Ga4 In2 Se1 Te5, isolated sheet
functional: HSE06
unit-cell edge length a: 4.122 Å
b-axis length: 24.28 Å
distance between the outermost atomic planes: 5.400 Å

SnHg3Se4 (tin mercury selenide) [I-42m], substitutional aluminum impurity at the tin site, substitution level 1/4
functional: r²SCAN
unit-cell edge length a: 6.257 Å
c: 12.58 Å
average of the 4 shortest interatomic distances from the doping site: 2.449 Å
per-atom volume change ΔV/V0: -2.453 %

A15 Nb3Si [Pm-3n], substitutional vanadium impurity at the niobium site, substitution level 1/24
functional: r²SCAN
unit-cell edge length a: 5.084 Å
average of the 14 shortest interatomic distances from the doping site: 2.928 Å
per-atom volume change ΔV/V0: -0.869 %

TiVO3 (titanium vanadium oxide) [R-3], substitutional chlorine impurity at the oxygen site, substitution level 1/24
functional: r²SCAN
unit-cell edge length a: 5.093 Å
c: 14.16 Å
average of the 4 shortest interatomic distances from the doping site: 2.324 Å
per-atom volume change ΔV/V0: 2.882 %

Cr2MnZnF8 (chromium manganese zinc fluoride) [C2/m]
functional: HSE06
remark: not the ground state
unit-cell edge length a: 6.901 Å
b-axis length: 6.657 Å
c: 6.728 Å

Mg2AgInS4 (magnesium silver indium sulfide) [I-42m], substitutional bismuth impurity at the sulfur site, with 12.5% bismuth
functional: r²SCAN
unit-cell edge length a: 5.921 Å
c: 11.39 Å
average of the 4 shortest interatomic distances from the doping site: 2.814 Å
per-atom volume change ΔV/V0: 5.642 %

Ag1 Cd2 Ga1 S2 Se2 [Pm], substitutional aluminum impurity at the gallium site, substitution level 1/4
functional: r²SCAN
unit-cell edge length a: 6.833 Å
b-axis length: 4.076 Å
c: 7.298 Å
average of the 4 shortest interatomic distances from the doping site: 2.388 Å
per-atom volume change ΔV/V0: -0.145 %

Ta2WSnS8 (tantalum tungsten tin sulfide) [P1], substitutional nitrogen impurity at the sulfur site (site 4 of 8), substitution level 1/16
functional: rVV10
unit-cell edge length a: 3.381 Å
b-axis length: 5.853 Å
c: 12.89 Å
average of the 3 shortest interatomic distances from the doping site: 2.065 Å
per-atom volume change ΔV/V0: -0.041 %

enargite Cu3AsS4, substitutional aluminum impurity at the arsenic site, substitution level 1/4
functional: r²SCAN
unit-cell edge length a: 7.354 Å
b-axis length: 6.393 Å
c: 6.140 Å
average of the 4 shortest interatomic distances from the doping site: 2.256 Å
per-atom volume change ΔV/V0: -0.298 %

intermetallic TaCoAl2 [P4/mmm]
functional: r²SCAN
unit-cell edge length a: 2.841 Å
c: 6.851 Å
density: 8.828 g/cm3
average distance from each atom to its closest neighbor: 2.545 Å
shortest interatomic distance d_min: 2.447 Å

Hf4NiGe4 (hafnium nickel germanide) [C2/m], substitutional tungsten impurity at the hafnium site (14-fold site), substitution level 1/12
functional: r²SCAN
unit-cell edge length a: 9.806 Å
b-axis length: 3.745 Å
c: 8.822 Å
average of the 14 shortest interatomic distances from the doping site: 3.004 Å
per-atom volume change ΔV/V0: -1.352 %

KLiCu2Br4 (potassium lithium copper bromide) [I222], substitutional magnesium impurity at the lithium site, substitution level 1/4
functional: r²SCAN
unit-cell edge length a: 6.842 Å
b-axis length: 7.706 Å
c: 8.446 Å
average of the 4 shortest interatomic distances from the doping site: 2.539 Å
per-atom volume change ΔV/V0: -0.036 %

Ti5Ge3 (titanium germanide) [P6_3/mcm], substitutional rhodium impurity at the titanium site (15-fold site), substitution level 1/20
functional: r²SCAN
unit-cell edge length a: 7.545 Å
c: 5.193 Å
average of the 15 shortest interatomic distances from the doping site: 3.019 Å
per-atom volume change ΔV/V0: -0.638 %

RhPt2Ni2Al5, (110) film, about 8 Å thick (on the ordered crystal's own axes)
functional: PBEsol
unit-cell edge length a: 4.156 Å
b-axis length: 15.13 Å
average distance from each atom to its closest neighbor: 2.493 Å
distance between the outermost atomic planes: 6.479 Å

PbCd3SSe3 [Pmm2]
functional: r²SCAN
unit-cell edge length a: 4.343 Å
b-axis length: 9.093 Å
c: 6.136 Å

intermetallic Ba2CuGa3Al4 [C222], substitutional lead impurity at the gallium site (5-fold site), substitution level 1/9
functional: r²SCAN
unit-cell edge length a: 6.363 Å
b-axis length: 6.376 Å
c: 11.14 Å
average of the 5 shortest interatomic distances from the doping site: 2.927 Å
per-atom volume change ΔV/V0: 2.142 %